Task: estimate the derived from HSE06 and from a study of the band edges with spin-orbit coupling (r2SCAN) result for AgInTe2 [I-42d].
Answer: theoretical margin of the split-off energy over the gap that the coupling leaves -0.13 eV